1. monoclinic Si$_{2}$O$_{3}$Cl$_{2}$ (C2): r2SCAN+rVV10 energy of formation -2.47 eV per atom
2. Sc4Cu7Be (P-3m1): DFT-r2SCAN energy of formation -0.23 eV per atom
3. rhombohedral LuScCl$_{6}$ (R-3): DFT-r2SCAN energy of formation -2.46 eV per atom
4. monoclinic BaCu$_{3}$Si$_{4}$O$_{12}$ (C2/m): r2SCAN+U energy of formation -2.37 eV per atom
5. monoclinic Y$_{10}$O$_{9}$(O$_{2}$)$_{6}$ (C2/m): r2SCAN+rVV10 energy of formation -3.15 eV per atom
6. tetragonal (NH$_{4}$)$_{8}$(ClO$_{4}$)(IO$_{4}$)$_{7}$ (P-4): HSE06+D3 energy of formation -0.39 eV per atom
7. rhombohedral U$_{3}$Zr$_{4}$P$_{8}$ (R-3m): DFT-r2SCAN energy of formation -1.36 eV per atom
8. Pt2Te (P63/mmc): DFT-r2SCAN energy of formation -0.19 eV per atom
9. monoclinic Sr$_{2}$Pd$_{2}$In (C2/c): r2SCAN+rVV10 energy of formation -0.70 eV per atom
10. ZnZr4N5 (P2/m): r2SCAN-L energy of formation -1.49 eV per atom
11. orthorhombic Nb$_{7}$VO$_{20}$ (Immm): DFT-PBEsol energy of formation -2.62 eV per atom
12. rhombohedral ordered Sn$_{0.125}$Ge$_{0.75}$Si$_{0.125}$ (R3m): DFT-HSE06 energy of formation 0.05 eV per atom
13. trigonal BaSrZrNbO$_{6}$ (P-3): DFT-r2SCAN energy of formation -3.23 eV per atom
14. AuHf2(PO4)3 (R-3c): DFT-r2SCAN energy of formation -2.68 eV per atom
15. monoclinic Ca$_{5}$N$_{3}$ (C2/c): r2SCAN+rVV10 energy of formation -0.89 eV per atom
16. BaNd2Ir2H12Te (P21/m): DFT-r2SCAN energy of formation -0.72 eV per atom
17. MnOs2 (P2/m): DFT-r2SCAN energy of formation -0.03 eV per atom
18. orthorhombic Hf$_{6}$Ga$_{3}$Ge$_{6}$SiTe$_{2}$ (Imm2): r2SCAN+rVV10 energy of formation -0.61 eV per atom
19. B6AsN4 (P3): DFT-r2SCAN energy of formation -0.95 eV per atom
20. triclinic Li$_{11}$CuMo$_{6}$O$_{24}$ (P1): DFT-HSE06 energy of formation -2.12 eV per atom
21. orthorhombic YMg$_{2}$Pd$_{3}$ (Cmmm): DFT-r2SCAN energy of formation -0.74 eV per atom
22. orthorhombic (NO$_{2}$)$_{8}$(ClF$_{6}$)(PF$_{6}$)$_{7}$ (Cmmm): HSE06+D3 energy of formation -1.71 eV per atom
23. γ-GaSe (R3m): vdW-DF-cx energy of formation -0.55 eV per atom [experiment: GaSe (phase not stated): formation enthalpy -35 kcal/mol, or -0.759 eV/atom (298 K, combustion calorimetry)]
24. tetragonal Sc$_{2}$BiAs (P4/nmm): DFT-r2SCAN energy of formation -1.16 eV per atom